Computed values

Cᵢ in β-silicon nitride (overall spin moment 2 μB when the defect charge is 0, 1 μB when it is -1) was studied in HSE, where its ΔQ in the one-dimensional configuration coordinate diagram (0/-1) equals 2.85 amu^½ Å and its maximum atomic displacement between charge states 0 and -1 equals 0.37 Å.